Computed values

crystal, symmetry, system, functional, remark, rigid ΔW_sep per Al atom (doped minus pure crystal) [eV], "ideal cleavage strength (rigid separation, estimated at the opening where the r2SCAN stress peaks) [GPa]", relative change in cohesive strength vs. the pure crystal (estimated at the r2SCAN peak-stress separation) [%]
Mo (molybdenum), Im3̄m, "cleavage fracture on a (100) plane decorated with Al_Mo substitutional defects, Al coverage 2.52 atoms nm⁻² or 1 per 4 primitive 1×1 cells, no net cell charge, cleavage through a 1.58 Å interlayer gap", RPBE on rescaled r²SCAN geometries, not checked against measurements; may be of another magnetic state, -1.38, 35.4, -4.8